Gd-substituted polar orthorhombic ZrO$_{2}$ with Gd on 6.25% of cation sites and 1.56% of the O sites vacant to compensate it, (001) film at +2% biaxial strain, one quasi-random Zr30Gd2O63 cell, uniform polarization reversal with oxygen crossing the cation planes, through Pbcm by HSE06 on r2SCAN+rVV10 geometries (remark: 4f levels left out) → computed band gap (at the transition state) 4.36 eV
gaseous Cu(acac)2, name: bis(acetylacetonato)copper by ωB97M-V//ωB97X-D3(BJ) (remark: not checked against measurements; a ground state's spin is unsure) → IP_ad 7.84 eV
fluorinated α-Al$_{2}$O$_{3}$(0001) (15.3 bridging F/nm²) with adsorbed InCl$_{3}$, coverage 0.73 per nm², intact by r2SCAN+rVV10 (remark: not checked against measurements; counts from the monomer, though the vapour can be largely dimers) → adsorption energy, defined as E(adsorbate/surface) − E(surface) − E(free adsorbate) -0.49 eV
Fe-doped tetragonal (P42/nmc) ZrO$_{2}$ with Fe on 12.5% of cation sites and compensating vacancies on 3.12% of O sites, stress-free, one quasi-random Zr28Fe4O62 cell by GGA-PBEsol (remark: the same calculation in r2SCAN+rVV10 missed its lab check; the tetragonal cell is distorted, and is tetragonal only on average) → average low-frequency dielectric constant at constant strain 31.3, ε$_{min}$^S (static, smallest principal value) 26.5, intermediate principal static κ at fixed strain 31.4, largest eigenvalue of the static dielectric tensor at fixed strain 36.1
Si0.5Ge0.5(100)-(2×1), with one Cl on each dimer atom, reaction Cl* + Si2H6 → H* + SiH2(SiH3)Cl, 1.22 nm² cell by r2SCAN+rVV10 (remark: this method missed its lab check on barriers; a lower path may exist; a lower, reacted state exists; one random arrangement of the alloy) → energy barrier with respect to the adsorbed state 1.42 eV
H at the Σ7 (21-30)[0001] symmetric tilt grain boundary in hcp Ru, most stable interstitial site, one solute atom per 0.61 nm² by r²SCAN (remark: this method missed its lab check) → energy of the segregated solute minus that of the solute on an interstitial site in bulk Ru -0.31 eV
dimerized Si(100) (2×1) with a monolayer of H, one on each dimer atom, C atom (in C4H9O; bonded to 2 H and 2 C; one of 2 alike) of reacted butanal (turned into C4H9O (with H from the slab, on Si)), coverage 0.85 per nm² by HSE06 ΔSCF on r2SCAN+rVV10 geometries (remark: other products may be lower) → C 1s binding energy (referenced to the vacuum level of the adsorbate-free surface, calibrated to one measured line) 289.22 eV
molybdenum (100) surface (bcc) with one chemisorbed or physisorbed silicon atom per cell, 159 Å² surface cell by r²SCAN (remark: the bare face reconstructs in this cell) → average Mo–Si bond length between deposited atoms and the substrate 2.57 Å
an O vacancy with added 2 H near the interface of amorphous Al2O3 on amorphous InGa3Zn2O8, 5.2 Å into the amorphous Al2O3 from interface 1 by HSE (remark: one site in one model; a metastable level; this method missed its lab check) → (+1/0) charge transition level above the VBM of amorphous InGa$_{3}$Zn$_{2}$O$_{8}$ 2.03 eV
monoclinic ordered Sc$_{0.125}$Al$_{0.875}$N in No. 8, $\mathrm{Fe_{Sc}}$ defect, an ordered alloy by DD-RSH-CAM (remark: this method missed its lab check) → lower limit of the stable charge states -1 e
C in Fd-3m, Be on C's site, in its lowest form at each charge by HSE (remark: the spin is unsure) → minimum principal component of the elastic dipole tensor for q = 0 (positive = expansive) 9.5 eV, intermediate eigenvalue of the elastic dipole tensor in charge state 0 (positive for lattice expansion) 9.5 eV, largest eigenvalue of the defect force-dipole tensor at charge 0 (positive when the defect expands the lattice) 18.5 eV
the gas-phase reaction Al(CH3CH(CH2)CH3)2(hfac) → AlH(CH3CH(CH2)CH3)(hfac) + CH3C(CH2)CH3, hfac: hexafluoroacetylacetonate by transition-state theory on ωB97M(2)//PBE0-D3(BJ) with Lindemann falloff (remark: the same calculation in ωB97M-V missed its lab check on main-group rates) → base-10 logarithm of the reaction rate constant in s⁻¹ at 300 °C in N$_{2}$ at 100 Pa -4.6
PhSH adsorbed on bare Co(0001), coverage 1.19 per nm², intact by vdW-DF2 (remark: at best metastable, as a reacted form is lower in r2SCAN+rVV10) → shortest S(adsorbate)-Co(surface) bond length 2.45 Å
monoclinic (P21/c) Hf0.75Zr0.25O2 with uncompensated vacancies on 4.69% of the O sites, stress-free, one quasi-random Hf24Zr8O61 cell by HSE06 on r2SCAN+rVV10 geometries (remark: not checked against measurements) → offset of the highest occupied level from that of the polar Pca2_1 phase, aligned at the anions 0.07 eV, CBO with respect to the polar Pca21 phase, aligned at the anions -0.02 eV
Al2Sc in Fd-3m, Al on Sc's site by PBEsol + dilute-defect thermodynamics with r2SCAN vibrations (remark: not checked against measurements) → log₁₀ of the thermal-equilibrium defect concentration per lattice site at 400 °C at exact stoichiometry -9.6, base-10 logarithm of the equilibrium number of defects per lattice site at 400 °C in off-stoichiometric material with 0.2 at.% excess aluminum -2.7, base-10 logarithm of the equilibrium number of defects per lattice site at 400 °C in off-stoichiometric material with 0.2 at.% excess scandium -16.5
In-Ga-O in the amorphous phase (In:Ga at. ratio 3:1), O atom (bonded to 2 In and 1 Ga; 2.66 Å from the defect) at an O vacancy holding one H (charge +1; as H on metal; the missing O was bonded to 2 In and 2 Ga; nearest metals Ga at 2.0 Å, In at 2.1 Å, Ga at 2.3 Å, In at 2.7 Å and Ga at 3.3 Å) by r²SCAN (remark: not checked against measurements; a learned potential made the glass; without the cell's charged background, about 0.2 eV higher per unit of positive charge; with the core hole its sign may differ) → initial-state chemical shift of the O 1s binding energy from its mean in the defect-free film 0.01 eV, initial-state ΔBE(O 1s) vs. the same atom without the defect 0.17 eV
zinc blende GaN co-doped with 25% Mg and 25% Si on the cation sites, stress-free, one quasi-random Ga24Mg12Si12N48 cell by r²SCAN (remark: not checked against measurements) → a lattice parameter 4.456 Å
an O vacancy holding one H in amorphous In-Ga-Zn oxide (In:Ga:Zn = 2:1:1), mean over sites by r2SCAN + transition-state theory (remark: a learned potential made the glass; not checked against measurements) → log10(k/s⁻¹) for the lowest-barrier M–H → hydroxyl conversion at 100 °C, q = +1 -1.5, log10(k/s⁻¹) for the lowest-barrier M–H → hydroxyl conversion at 250 °C, q = +1 2.6, log10(k/s⁻¹) for the lowest-barrier M–H → hydroxyl conversion at 400 °C, q = +1 5.0
CF on NH-terminated TiN(111), with 1 ML NH in the next-layer N sites, coverage 1.08 per nm², intact by r2SCAN+rVV10 (remark: an idealized termination; at best metastable, as a reacted form is lower in r2SCAN+rVV10; a bond of the surface opens) → E$_{def}$(surface) 2.81 eV, adsorbate strain energy (distortion/interaction analysis) 0.18 eV, ΔE$_{int}$ of the deformed adsorbate and slab -5.81 eV, nonlocal dispersion component of E$_{ads}$ -0.18 eV, ΔZPE_ads 0.14 eV, highest adsorbate harmonic frequency 1592 1/cm
56° (1 0 2)/($\bar{4}$ 3 $\bar{2}$) asymmetric grain boundary in MnP-type NiSi by r²SCAN (remark: a lower structure may exist) → interface excess volume per area 0.15 Å, shortest Si-Si contact 2.47 Å, d$_{min}$(Si-Ni) 2.18 Å, shortest Ni-Ni contact 2.33 Å
α-silicon nitride, $\mathrm{Er_{Si}}$ defect, on the 6c site with 4 N neighbours at a mean 1.74 Å by G0W0 from r2SCAN + r2SCAN relaxation energies (remark: a charge may not be stable; the host's gap may be too narrow; not converged with the cell's size; not checked against measurements; 4f levels left out) → charge-state transition level (+1/0) referenced to the VBM 1.86 eV, charge-state transition level (0/-1) referenced to the VBM 1.29 eV
tungsten atom in place of aluminum at the Σ5 [001](210) symmetric tilt grain boundary in L12 Al$_{3}$Sc, one solute atom per 1.12 nm² by r²SCAN (remark: not checked against measurements) → minimum segregation energy over all sites, relative to a substitutional site in bulk Al$_{3}$Sc (negative if bound) -0.85 eV
O at an interstitial site in amorphous In-Ga oxide (In:Ga = 1:5 at. ratio), at a site where it rests at charge 0 as a peroxide ion, with O bonded to Ga at 1.95 Å, Ga at 1.98 Å, and O bonded to Ga at 1.92 Å, In at 2.58 Å, Fermi level at the conduction band minimum, against ½O2 by DD-PBE0 (remark: a learned potential made the glass; not checked against measurements, and a related check on crystals missed; one site in one model) → E$_{form}$, charge state 0 1.18 eV, E$_{form}$, charge state -2 -2.94 eV
gas-phase dissociation InEt3 → InEt2 + C2H5 by ωB97M-V//ωB97X-D3(BJ) (remark: not checked against measurements) → D_0 2.47 eV
B$_{2}$H$_{6}$ adsorbate on clean α-quartz SiO$_{2}$(0001), siloxane-terminated, coverage 0.70 per nm², intact by r2SCAN+rVV10 → E$_{def}$(surface) 0.00 eV, adsorbate strain energy (distortion/interaction analysis) 0.00 eV, ΔE$_{int}$ of the deformed adsorbate and slab -0.25 eV, nonlocal dispersion component of E$_{ads}$ -0.15 eV
polar o-phase (Pca21) HfO$_{2}$ (011) film with 10 layers of metal ions and vacuum on both sides, polar axis c, bare by r2SCAN+rVV10 (remark: not checked against measurements; it may have no barrier to the lower form; only metastable) → mean bond length in cation plane 7 from the P+ surface 2.114 Å, mean bond length in cation plane 8 from the P+ surface 2.119 Å, mean bond length in cation plane 9 from the P+ surface 2.121 Å, mean bond length in cation plane 10 from the P+ surface 2.077 Å
gas-phase ion-pair formation e⁻ + AlHEt2 → AlEt2⁺ + H⁻ + e⁻ by B2GP-PLYP-D3(BJ)//ωB97X-D3(BJ) (remark: not checked against measurements) → reaction threshold energy from thermochemistry at 0 K 8.99 eV
gas-phase dissociative electron attachment e⁻ + ZrCl2(NMe2) → ZrCl2⁻ + NMe2 by B2GP-PLYP-D3(BJ)//ωB97X-D3(BJ) (remark: not checked against measurements) → reaction threshold energy from thermochemistry at 0 K 2.76 eV
amorphous In-Zn oxide (In:Zn = 1:3), Zn atom (bonded to 4 O; to 5 O without the defect; 2.59 Å from the defect) at an O vacancy (charge 0; the missing O was bonded to 2 In and 2 Zn; nearest metals Zn at 1.5 Å, In at 1.9 Å, In at 2.4 Å, Zn at 2.6 Å and Zn at 3.0 Å) by HSE06 on r2SCAN geometries (remark: such values missed their lab check; a learned potential made the glass; it may ionize in a larger cell; includes a lasting rearrangement of the glass) → zinc-67 quadrupolar coupling C_Q 22.2 MHz
elementary step Mo(NH)(OH)Cl$_{2}$* → Mo(OH)Cl$_{2}$* + NH* on the Mo/N termination of β-Mo$_{2}$N(001) by harmonic transition-state theory on RPBE//rev-vdW-DF2 → lg(k$_{rev}$/s⁻¹) at 300 °C, site-normalised, unit coverages 4.1
cubic Pt (platinum) in No. 225, freestanding 1.11-nm-thick (110)-oriented thin film, 8 atomic layers by PBEsol + non-self-consistent spin-orbit coupling → Fermi-level DOS per atom 1.84 states/(eV atom)
gaseous BH2(NMe2), name: (dimethylamino)borane by r2SCAN-D4//ωB97X-D3(BJ) (remark: this method's mean absolute error is over its lab check's limit) → vertical ionisation energy (VIE) 9.42 eV